Calculated properties

| Compound | Space group | Case | Functional | Result | measured |
|---|---|---|---|---|---|
| CsNaTe | #129 | (001) facet | HSE06, as a correction to r²SCAN | ionisation energy by HSE06 3.28 eV; electron affinity by HSE06 0.34 eV | - |
| Nb$_{4}$MoO$_{13}$ | #6 | - | r2SCAN | density 4.40 g/cm³; energy above competing phases 42 meV/atom; cohesive energy 6.47 eV/atom | - |
| diamond cubic Sn | - | - | r2SCAN | density 5.57 g/cm³; states at Fermi level 0.016 per eV per atom | density = 5.77 g/cm³ (α (gray tin, diamond cubic)) |
| SrB$_{6}$C$_{15}$N$_{3}$ | #174 | - | r2SCAN | density 1.91 g/cm³; energy above competing phases 90 meV/atom; cohesive energy 7.04 eV/atom; states at Fermi level 0.14 per eV per atom | - |